DFT results

According to r2SCAN+rVV10, perovskite SrHfO₃ with 1 Bi_Sr and 1 Na_Sr substitutions in 8 formula units (lowest arrangement found, stress-free, space group P1) (remark: not checked against measurements; functionals give different space groups) has an O character of the VBM of 0.85, a Bi character of the VBM of 0.11, a Hf weight at the conduction band minimum (CBM) of 0.46, a Bi weight at the conduction band minimum (CBM) of 0.28, an O weight at the conduction band minimum (CBM) of 0.17 and a Sr weight at the conduction band minimum (CBM) of 0.09. According to r2SCAN+rVV10, perovskite SrZrO3 with 1 Al for Zr and 1 Ta for Zr in 8 formula units (lowest arrangement found, stress-free, space group P-1) (remark: not checked against measurements) has an O character of the VBM of 0.96, a Zr weight at the conduction band minimum (CBM) of 0.45, a Ta weight at the conduction band minimum (CBM) of 0.42, an O weight at the conduction band minimum (CBM) of 0.08 and a Sr weight at the conduction band minimum (CBM) of 0.05. According to r2SCAN+rVV10, a perovskite superlattice with SrZrO₃ and BaZrO₃ layered parallel to the (001) plane (1 and 1 cation planes in turn, stress-free, space group P21/m) (remark: not checked against measurements; its symmetry isn't settled) has an O character of the VBM of 0.96, a Zr weight at the conduction band minimum (CBM) of 0.86, an O weight at the conduction band minimum (CBM) of 0.06 and a Sr weight at the conduction band minimum (CBM) of 0.05. According to r2SCAN+rVV10, Zn-alloyed rock-salt MgO containing 1 Zn in place of Mg per 16 formula units (stress-free, space group Im-3m) (remark: not checked against measurements) has an O character of the VBM of 0.82, a Zn character of the VBM of 0.16, an O weight at the conduction band minimum (CBM) of 0.48, a Mg weight at the conduction band minimum (CBM) of 0.35 and a Zn weight at the conduction band minimum (CBM) of 0.16. According to r2SCAN+rVV10, perovskite BaTiO₃ with 2 Nd substituting for Ba and 1 Ba vacancy per 8 formula units (lowest arrangement found, stress-free, space group P4mm) (remark: not checked against measurements; 4f levels left out) has an O character of the VBM of 0.99 and a Ti weight at the conduction band minimum (CBM) of 0.95. At the r2SCAN+rVV10 level, rutile-structured TiO₂ with Ti-site co-substitution of 1 La and 1 V per 16-f.u. supercell (lowest arrangement found, stress-free, space group P1) (remark: not checked against measurements; the rutile cell is partly reconstructed; the rutile cell can't hold a distortion that may lower it) shows an O character of the VBM of 0.97, a V weight at the conduction band minimum (CBM) of 0.45, a Ti weight at the conduction band minimum (CBM) of 0.44 and an O weight at the conduction band minimum (CBM) of 0.11. According to r2SCAN+rVV10, a (001) rs-MgO/rs-ZnO SL (2 and 1 cation planes in turn, stress-free, space group I4/mmm) (remark: not checked against measurements) has an O character of the VBM of 0.67, a Zn character of the VBM of 0.33, a Zn weight at the conduction band minimum (CBM) of 0.46, an O weight at the conduction band minimum (CBM) of 0.41 and a Mg weight at the conduction band minimum (CBM) of 0.12. According to r2SCAN+rVV10, Sr/Zr co-doped CaTiO₃ perovskite (2 Sr replacing Ca and 2 Zr replacing Ti per 8 f.u.) (one quasi-random cell, stress-free, space group Cc) (remark: not checked against measurements) has an O character of the VBM of 0.95, a Ti weight at the conduction band minimum (CBM) of 0.85, a Zr weight at the conduction band minimum (CBM) of 0.06 and an O weight at the conduction band minimum (CBM) of 0.05. According to r2SCAN+rVV10, perovskite CaTiO3 with 2 Nd for Ca and 1 Ca vacancy in 8 formula units (lowest arrangement found, stress-free, space group Pmm2) (remark: not checked against measurements; 4f levels left out) has an O character of the VBM of 0.96 and a Ti weight at the conduction band minimum (CBM) of 0.93. According to r2SCAN+rVV10, Ruddlesden-Popper Sr4Ti3O10 with 4 Pb for Sr in 2 formula units (lowest arrangement found, stress-free, space group P1) (remark: not checked against measurements; its symmetry isn't settled) has an O character of the VBM of 0.76, a Pb character of the VBM of 0.22, a Ti weight at the conduction band minimum (CBM) of 0.90 and an O weight at the conduction band minimum (CBM) of 0.08.